Computed values

film of orthorhombic HfGe$_2$(010) on cubic Au(110), lattice match 4; r2SCAN+rVV10; interface separation energy: 2.63 J m⁻²; shortest nearest-neighbour distance across the interface: 2.67 Å; work function difference (HfGe$_2$ minus Au): -1.22 eV